Simulation summary

- InGaZnO<sub>4</sub> (amorphous, low density, 5.24 g/cm³), O atom (neighbours Zn at 1.98 Å (which has 4 O), Zn at 2.00 Å (5 O), In at 2.07 Å (5 O), In at 2.29 Å (4 O); 2.69 Å from the defect) at interstitial H (charge -1; as H on metal; nearest metals In at 1.8 Å, In at 2.9 Å, Zn at 3.3 Å, In at 3.4 Å and Zn at 3.5 Å): LAK on r2SCAN geometries (remark: such values missed their lab check; a learned potential made the glass; usually not the lowest form at this charge; the sign means little, as η is near 1) ¹⁷O quadrupole coupling C_Q (eQV_zz/h) 2.30 MHz, asymmetry parameter η of the electric field gradient tensor 0.99